Calculated properties

compound, space group, method, remark, result
TiCo4Ga3, "I4/mmm, #139", DFT-r2SCAN, -, largest atomic magnetic moment 0.96 μ_B; magnetisation μ0M 0.00 T; abs(P(EF)) 0.00 %; ferromagnetic stabilization energy relative to the lowest competing magnetic order -40 meV per magnetic atom
monolayer PtS2 on Os(0001), -, r2SCAN+rVV10 with HSE06 band edges, "this method failed a lab check: a barrier's change between two contacts, against spectra", Schottky barrier to the conduction band 1.27 eV; Schottky barrier to the valence band 1.38 eV
Ag(100)/Cu2HgSiTe4(001) interface, -, r2SCAN+rVV10 with HSE06 band edges, this method failed a lab check: a barrier's change between two metals on one substrate, Schottky barrier to the conduction band 0.0272 eV; Schottky barrier to the valence band 0.666 eV
I41md NbAs(101) on Pbcn AlTaO4(010), -, r2SCAN+rVV10, this method failed a lab check: work of separation, work of interfacial separation 1.12 J/m2
BN/WSTe vdW heterojunction, -, r2SCAN+rVV10 with HSE06 band edges, this method failed a lab check: barrier for holes, valence band offset Ev(WSTe) − Ev(BN) 2.15 eV
Bi2GeO5(110) grown on CdSiAs2(110), -, r2SCAN+rVV10, -, work of interfacial separation 1.24 J/m2; shortest nearest-neighbor distance across the interface 1.62 Å; interfacial dipole shift -1.85 eV
"R-3m B(10-11) on F-43m BN(111)A, fit 4", -, r2SCAN+rVV10, -, work of interfacial separation 4.99 J/m2; shortest nearest-neighbor distance across the interface 1.43 Å; interfacial dipole shift -1.86 eV
"R-3m BaGeF6(01-12) on Pna21 BeSiN2(010), fit 2", -, r2SCAN+rVV10 with HSE06 band edges, -, valence band offset Ev(BaGeF6) − Ev(BeSiN2) -4.33 eV; conduction band offset Ec(BaGeF6) − Ec(BeSiN2) -2.28 eV